InGaZnO4 in a low-density amorphous state at 4.75 g/cm³, O atom (of a hydroxyl; neighbours Ga at 2.07 Å (which has 5 O), Zn at 2.15 Å (4 O), In at 2.46 Å (5 O); H at 0.970 Å; 0.97 Å from the defect) at interstitial H (charge -1; as a hydroxyl; nearest metals Ga at 2.4 Å, Zn at 2.6 Å, In at 2.8 Å, Zn at 3.3 Å and Zn at 3.4 Å) by HSE06 on r²SCAN geometries (remark: such values missed their lab check; a learned potential made the glass; metals trap two of the electrons, and in HSE06 such forms are almost never as stable as charge +1; includes a lasting rearrangement of the glass) → ¹⁷O quadrupolar coupling constant C_Q -5.68 MHz, EFG tensor asymmetry 0.60